First-principles data

Compound; Space group; Method; Result
LiMn2TiO6; P1; r2SCAN+U; "NN Ti–O separation 1.84 Å; NN Mn–O separation 1.85 Å; NN Li–O separation 1.99 Å"
V3Br7Cl; P3m1; r2SCAN+U+rVV10; "NN V–Cl separation 2.51 Å; NN V–Br separation 2.54 Å"
CrPd2Si3; Pmc21; DFT (r2SCAN); "NN Pd–Si separation 2.39 Å; NN Cr–Si separation 2.40 Å"
LaCo2SiC; Cmcm; DFT (r2SCAN); "NN Co–C separation 1.77 Å; NN Co–Si separation 2.41 Å; NN La–C separation 2.67 Å"
S3TiV; P21/m; DFT (r2SCAN); "NN V–S separation 2.28 Å; NN Ti–S separation 2.40 Å"
Nb4CoAs; P4/mcc; DFT (r2SCAN); "first-neighbor distance r(As–As) 2.54 Å; first-neighbor distance r(Co–Co) 2.54 Å; NN Nb–Co separation 2.57 Å"
C16H8F3I3N2; Pc; r2SCAN+rVV10; "NN C–H separation 1.08 Å; NN C–N separation 1.33 Å; NN C–F separation 1.34 Å; first-neighbor distance r(C–C) 1.39 Å; NN C–I separation 2.08 Å"
AgBaGaIn2; I4mm; DFT (r2SCAN); "NN Ag–Ga separation 2.64 Å; NN Ag–In separation 2.87 Å; NN Ba–Ga separation 3.53 Å"
Ge13Nd3Ru4; Pm-3n; DFT (r2SCAN); "NN Ru–Ge separation 2.49 Å; first-neighbor distance r(Ge–Ge) 2.66 Å; NN Nd–Ru separation 3.21 Å"
Cl6HgRbU; P-31c; r2SCAN+rVV10; "NN U–Cl separation 2.53 Å; NN Hg–Cl separation 3.36 Å; NN Rb–Cl separation 3.42 Å"
Bi4CuPd15; P4/mmm; DFT (r2SCAN); "NN Pd–Cu separation 2.71 Å; first-neighbor distance r(Pd–Pd) 2.71 Å; NN Pd–Bi separation 2.78 Å"
ordered W0.5Mo0.5Te1.5Se0.5; P-6m2; r2SCAN+rVV10; "NN W–Se separation 2.57 Å; NN Mo–Te separation 2.71 Å; NN W–Te separation 2.71 Å"
BiSe5Y6; C2/m; r2SCAN+rVV10; "NN Y–Se separation 2.80 Å; NN Y–Bi separation 3.05 Å"
RbScPuBr6; P-31c; r2SCAN+rVV10; "NN Sc–Br separation 2.70 Å; NN Pu–Br separation 2.94 Å; NN Rb–Br separation 3.35 Å"
CuNiSc2; P4/mmm; DFT (r2SCAN); "NN Sc–Ni separation 2.73 Å; NN Sc–Cu separation 2.80 Å"
Mg2NiRhSb2; Ibam; DFT (r2SCAN); "NN Ni–Sb separation 2.61 Å; NN Rh–Sb separation 2.71 Å; NN Mg–Rh separation 2.73 Å"
Y3Cu4Sn2Si2; Immm; DFT (r2SCAN); "NN Cu–Si separation 2.35 Å; NN Cu–Sn separation 2.66 Å; NN Y–Cu separation 3.02 Å; NN Y–Si separation 3.02 Å"
Au2ClCs5H; Cmcm; r2SCAN+rVV10; "NN Cs–H separation 2.86 Å; NN Cs–Cl separation 3.27 Å; NN Cs–Au separation 3.67 Å"
Co4Ti5Zn; P4/mmm; DFT (r2SCAN); "NN Ti–Co separation 2.59 Å; NN Ti–Zn separation 2.71 Å"
Ca8Zn2Al; Immm; DFT (r2SCAN); "NN Ca–Zn separation 3.21 Å; first-neighbor distance r(Ca–Ca) 3.31 Å; NN Ca–Al separation 3.35 Å"
Se2TeZr; P21/m; r2SCAN+rVV10; "NN Te–Se separation 2.57 Å; NN Zr–Se separation 2.74 Å"
hexagonal lanthanum hydroxide; -; DFT (r2SCAN); "NN O–H separation 0.96 Å; NN La–O separation 2.55 Å"
Mn2HfGe4O12; P4/nbm; r2SCAN+U; "NN Ge–O separation 1.73 Å; NN Mn–O separation 2.12 Å; NN Hf–O separation 2.20 Å"
BaGeIn2Pd; I4mm; DFT (r2SCAN); "NN Pd–Ge separation 2.54 Å; NN Pd–In separation 2.73 Å; NN Ba–Ge separation 3.44 Å"
O8SnV3; P1; r2SCAN+U; "NN V–O separation 1.76 Å; NN Sn–O separation 2.01 Å"
AlCoFeNb; F-43m; DFT (r2SCAN); "NN Fe–Al separation 2.58 Å; NN Nb–Co separation 2.58 Å; NN Nb–Fe separation 2.58 Å"
ordered ScHf0.5Ti0.5N2; P2/m; DFT (r2SCAN); "NN Ti–N separation 2.18 Å; NN Hf–N separation 2.21 Å; NN Sc–N separation 2.23 Å"
GaI6U; C2/m; r2SCAN+rVV10; "NN U–I separation 2.94 Å; NN Ga–I separation 3.00 Å"
C6H7ClIN; Pca21; r2SCAN+rVV10; "NN H–N separation 1.04 Å; NN C–H separation 1.08 Å; first-neighbor distance r(C–C) 1.39 Å; NN H–Cl separation 2.00 Å; NN C–I separation 2.10 Å"
ordered SrPt2In1.5Ga0.5; P-4m2; DFT (r2SCAN); "NN Pt–Ga separation 2.64 Å; NN Pt–In separation 2.64 Å; NN Sr–Pt separation 3.41 Å"
Cl2La6S3Si; C2/m; r2SCAN+rVV10; "NN La–S separation 2.88 Å; NN La–Si separation 2.98 Å; NN La–Cl separation 3.05 Å"
Bi5La8Te; I-4; r2SCAN+rVV10; "NN La–Te separation 3.23 Å; NN La–Bi separation 3.26 Å"